First-principles data

* AlP–Al$_x$Ga$_{1-x}$P (x = 0.5625) heterointerface, strained to Al$_{0.5625}$Ga$_{0.4375}$P (001): HSE06 with spin–orbit coupling conduction band step from AlP to Al$_{0.5625}$Ga$_{0.4375}$P 0.264 eV, valence band step from Al$_{0.5625}$Ga$_{0.4375}$P to AlP -0.259 eV, calculated band gap E$_g$ of AlP 2.231 eV, calculated band gap E$_g$ of Al$_{0.5625}$Ga$_{0.4375}$P 2.235 eV
* TaNi$_3$ deposited on c-BN(110): r2SCAN interfacial energy 3.77 J/m2
* YSb on β-Ga2O3(001): r²SCAN with HSE06 band edges (remark: this method failed its lab check) electron injection barrier 0.04 eV, hole injection barrier 4.15 eV
* ScAlN$_2$(010) [wurtzite (10-10)]/SrZrN$_2$(10$\bar{1}$4): r²SCAN+rVV10 ideal work of separation (W$_{sep}$) 1.48 J/m2, shortest interatomic distance across the interface 2.28 Å, interfacial dipole energy 0.57 eV
* trigonal Si$_3$N$_4$(10$\bar{1}$0)/Mo(110): r²SCAN+rVV10 (remark: this method missed its lab check) bulk static dielectric constant of the film material along the film normal 7.84, optical dielectric constant of the film's bulk crystal along the film normal 4.07
* GaAs0.9375P0.0625/GaAs0.8125P0.1875 on In0.3125Al0.6875P(001): HSE06 with spin–orbit coupling conduction band step from GaAs$_{0.9375}$P$_{0.0625}$ to GaAs$_{0.8125}$P$_{0.1875}$ 0.065 eV, valence band step from GaAs$_{0.8125}$P$_{0.1875}$ to GaAs$_{0.9375}$P$_{0.0625}$ 0.080 eV, calculated band gap E$_g$ of GaAs$_{0.9375}$P$_{0.0625}$ 1.425 eV, calculated band gap E$_g$ of GaAs$_{0.8125}$P$_{0.1875}$ 1.571 eV
* SnO(001)/Ca$_2$ZnN$_2$(001): r²SCAN+rVV10 ideal work of separation (W$_{sep}$) 0.38 J/m2, shortest interatomic distance across the interface 3.54 Å, interfacial dipole energy 1.57 eV
* MgAl$_2$O$_4$(110)/SrTiO$_3$(110): r²SCAN+rVV10 ideal work of separation (W$_{sep}$) 2.73 J/m2, shortest interatomic distance across the interface 1.83 Å, interfacial dipole energy 0.51 eV
* β-Ga$_2$O$_3$–β-(Al$_x$Ga$_{1-x}$)$_2$O$_3$ (x = 0.375) heterointerface, strained to β-Al$_{0.5}$Ga$_{1.5}$O$_3$ (001): a dielectric-dependent hybrid with spin–orbit coupling (remark: this method failed a lab check: barrier for holes) valence band step from β-Al$_{0.75}$Ga$_{1.25}$O$_3$ to β-Ga$_2$O$_3$ 0.052 eV
* Hf$_5$Ge$_3$ deposited on InGaP$_2$(110): r²SCAN with HSE06 band edges (remark: this method failed its lab check) electron injection barrier 0.85 eV, hole injection barrier 0.89 eV
* Mo$_3$Te$_4$(10$\bar{1}$1)/Co$_2$Si(100): r²SCAN+rVV10 ideal work of separation (W$_{sep}$) 2.42 J/m2, shortest interatomic distance across the interface 2.37 Å, contact potential difference Φ(Mo$_3$Te$_4$) − Φ(Co$_2$Si) 1.00 eV
* polar orthorhombic hafnia-type ZrO$_2$(110)–RuAl(110) interface: r²SCAN+rVV10 interfacial spacing d 1.80 Å